Calculated properties

PBEsol gives the band of the symmetric Mo-C stretch of C bonded to three Mo and O (one mode per cell) at the reacting site after the step CoCp(CO)2 → Co(C5H5)(CO)* + CO* on clean Mo(110) (supercell cross-section 1.1 nm²) (remark: such values missed their lab check in r2SCAN+rVV10; the product may have lower forms) a vibrational frequency in the harmonic approximation of 529 cm⁻¹.

rev-vdW-DF2 predicts that CO/RuAl(110), Al/Ru-terminated surface (cell cross-section 1.01 nm^2) (remark: a forced packing, past saturation) has a φ (coverage 13.8 nm⁻²) of 6.30 eV, an average Bader charge per adsorbate at a coverage of 13.8 nm⁻² of -0.32 e, a φ (coverage 15.8 nm⁻²) of 6.28 eV and an average Bader charge per adsorbate at a coverage of 15.8 nm⁻² of -0.37 e.